Simulation summary

crystal & theory & remark & reaction energy (each species adsorbed separately) [eV] \\
\hline
TiBr$_{3}$* dissociation into TiBr$_{2}$* and Br* on the Si-terminated C49-TiSi$_{2}$(021) surface (a < c < b) & rev-vdW-DF2 & this method puts whole depositions too far uphill; the surface itself rearranges & -0.20 \\
the reaction MoHCp(CO)3* + O* → MoH(CO)3* + cyclo[CH(O)CHCHCHCH]* on Mo(110) & RPBE//rev-vdW-DF2 & this method puts whole depositions too far uphill & 1.74 \\